Simulation summary

| Crystal | Symmetry | System | Theory | Remark | Work function φ [eV] | experiment |
|---|---|---|---|---|---|---|
| VPt3S4Se4 | - | Fe_Pt defect (next to 3 S and 3 Se) in a sheet, on 1 of 9 sublattice sites | BLYP | doubtful | 5.13 | - |
| GaGe2Bi | I-42d | (110) slab, 8.5 Å thick film | HSE06 | - | 4.23 | - |
| V5Cr4Zn | P4/mmm | (110) slab, 6.2 Å thick film | HSE06 | - | 4.94 | - |
| Mg6Ga2N | Fm-3m | (111) surface, 9.9 Å film | rev-vdW-DF2 | - | 3.82 | - |
| Sc4TiIn5 | P4/mmm | (110) slab, 8.8 Å thick film | LDA | doubtful | 3.64 | - |
| Sr2CaMg3 | - | (110) film, about 9 Å thick (on the ordered crystal's own axes), with Y for the outermost Ca | HSE06 | - | 3.11 | - |
| Ag2CuAl2 | R3m | (11-20) slab, 4.3 Å thick film | r²SCAN | - | 4.20 | - |
| V2Rh3 | Immm | (010) slab, 7.1 Å thick film | HSE06 | - | 4.47 | - |
| MoRu2 | P63/mmc | (0001) surface, 6.5 Å film | LDA | - | 5.06 | - |
| Au2Al | Pnma | (001) slab, 17.7 Å thick film | GGA-PBEsol | - | 4.99 | - |
| RhCu2 | P-3m1 | (0001) surface, 6.3 Å film | GGA-PBEsol | - | 5.13 | - |
| ZrNb2WN4 | P3m1 | (11-20) slab, 7.4 Å thick film | r²SCAN | - | 3.89 | - |
| Mg3La | - | film, in (0001) orientation,, ≈8 Å thick, La → Ca substitution at the outermost La sites | r²SCAN | - | 3.42 | - |
| Zr4TaC4 | I4/m | (100) slab, 10.9 Å thick film | HISS | - | 3.14 | - |
| BaNi2Ga2 | I4/mmm | (100) slab, 10.4 Å thick film | r2SCAN+rVV10 | - | 3.26 | - |
| CoPtNi5 | R3m | (11-20) slab, 5.1 Å thick film | r²SCAN | - | 4.55 | - |
| fcc cobalt | - | (111) slab, 18.0 Å thick film | GGA-PBEsol | - | 5.16 | Co (fcc, Fm-3m): work function 5 eV |
| Sc2Pd2Ge | C2/c | (100) slab, 8.5 Å thick film | GGA-PBEsol | - | 3.27 | - |
| WPtAu | P4/nmm | (001) slab, 12.3 Å thick film | GGA-PBEsol | doubtful | 5.17 | - |
| ZrTiNb2N4 | P3m1 | (11-20) slab, 4.5 Å thick film | GGA-PBEsol | - | 3.80 | - |
| ZrSnS2Te2 | Pm | sheet, 2 layers | rVV10 | doubtful | 5.66 | - |
| HfTaC2 | P4/nmm | (001) slab, 9.0 Å thick film | r2SCAN+SOC | - | 3.32 | - |
| NiAgCu2 | R3m | (11-20) slab, 5.2 Å thick film | r²SCAN | doubtful | 4.27 | - |
| Fe2Rh3Cu | P-3m1 | (10-10) surface, 10.8 Å film | HSE06 | - | 4.31 | - |
| NbGa | I4_1/amd | (101) slab, 10.7 Å thick film | GGA-PBEsol | - | 4.03 | - |
| Mg4Ag5Bi | P4/mmm | (110) slab, 7.1 Å thick film | HISS | - | 4.00 | - |
| MgNbCo2 | Fm-3m | (110) slab, 6.3 Å thick film | HISS | - | 4.43 | - |
| IrRhZnGa | F-43m | (110) slab, 8.5 Å thick film | r2SCAN+SOC | - | 4.85 | - |
| VW3 | Fm-3m | (110) slab, 8.8 Å thick film | HSE06 | - | 4.88 | - |
| Ni6AuZn5 | P2/m | (001) slab, 12.5 Å thick film | r2SCAN+rVV10 | doubtful: the cells may differ in a second way, such as a distortion that only some of them made, so their differences needn't come from the stated change | 4.81 | - |
| LuCuSi | P63/mmc | (11-20) surface, 6.1 Å film | GGA-PBEsol | - | 4.38 | - |
| ZrTiSe2Te2 | P2/m | sheet, 2 layers | HSE06+D3(BJ) | - | 5.04 | - |